Computed values

r2SCAN+rVV10 predicts that bis(ethylcyclopentadienyl)ruthenium adsorbed on a full inhibitor layer of (dimethylamino)trimethylsilane (bound by SiMe3(NMe2) + H* → SiC3H9* + C2H7N; 2.8 per nm²) on native oxide of Co metal (wurtzite CoO(0001) model, 5.7 bridging OH groups per nm²) (1.40 nm² cell) has a closest H···C contact, H of the molecule to C of an inhibitor of 2.65 Å, a vertical distance of the precursor's Ru above the undisturbed layer's highest heavy atom of 4.2 Å and a Bader charge of the adsorbate of -0.01 e.